In₃GaNAs₃ (Cm, No. 8) / DFT (r2SCAN) / formation energy: -0.1 eV/atom
Cu₂TeI₅Br (P1, No. 1) / HSE06+D3(BJ) / volume: 32 Å³/atom
SnGe₁₃ (I4̄m2, No. 119) / GFN1-xTB (tight binding) / density of states within about 0.4 eV of the Fermi level: 0.082 states/eV per atom
InB₃Sb₂As₂ (Amm2, No. 38), -4.5% biaxial strain in the (001) plane / TM (remark: doubtful: it relaxed to a cell whose proportions differ from the given one's by over 8%) / volume: 18 Å³/atom
RbLiAg2Te2 (P-3m1) / DFT-PBEsol / volume: 27 Å³/atom
Al₅As₃Sb₂ (Imm2, No. 44) / WC / mean electron effective mass: 0.32 m_e
In₂Al₂SbAs₃ (P4̄m2, No. 115) / vdW-DF3-opt2 / volume: 27 Å³/atom
Mg3CuAl3Si2 (P-62m) / DFT (LDA) / formation energy: -0.2 eV/atom
Pb3HgTe4 (C2/m) / DFT-PBEsol / formation energy: -0.3 eV/atom
Ca₄BiTe₂Br (I4/mmm, No. 139) / DFT-PBEsol (remark: doubtful) / static dielectric constant: 15
AlB3SbAs3 (Pm) / DFT (r2SCAN) / mean distance from the Sb site to its 4 nearest neighbours: 2.303 Å
ZrIr₂ (Cmmm, No. 65), on the lattice of TiIr2 / DFT-PBEsol (remark: without LO-TO splitting) / highest zone-center phonon frequency: 295 cm-1
CaHgI₂ (R3̄m, No. 166), +4.5% biaxial strain in the (11-20) plane / PET-OMat-S (machine-learned potential) / volume: 53 Å³/atom
LiHfPtGa (F4̄3m, No. 216) / DFT (LDA) / hole mass (harmonic mean over directions): 0.640 m_e
CsCl-type cobalt monosilicide, +1% uniaxial strain along [001], other dimensions held / HSE12s / calculated band gap: 0.0 eV
HfPtAg₂ (I4/mmm, No. 139) / SOGGA / density of states within about 0.2 eV of the Fermi level: 0.445 states/eV per atom / mean Fermi velocity: 4.197 10⁵ m/s
Mg₂CdHgSe₄ (Pm, No. 6), +1.5% biaxial strain in the (100) plane / DFT-PBEsol (remark: doubtful) / mean electronic relative permittivity: 6.500 / long-wavelength refractive index (mean over directions): 2.550
Fe₅Ni₃ (R32, No. 155) / DFT (r2SCAN) / volume: 12 Å³/atom
Sr₂F₂ClBr (P4mm, No. 99) / HLE16 / mean electron effective mass: 0.77 m_e
Sr₂H₃Br (P3̄m1, No. 164) / PET-OMat-S (machine-learned potential) / formation energy: -1.0 eV/atom
Hg₃Pb₂Se₅ (R3m, No. 160) / DFT-PBEsol / formation energy: -0.2 eV/atom
Pd₄InGaAl₄ (C2/m, No. 12) / DFT-PBEsol / volume: 17 Å³/atom
Cu₃S₂Se (R3m, No. 160) / hybrid DFT (HSE06) / density of states within about 0.2 eV of the Fermi level: 0.590 states/eV per atom
CuAl2-type iron digermanide, -2.4% uniaxial strain along [001], other dimensions held / DFT-PBEsol / net magnetic moment: 0.4 μB/atom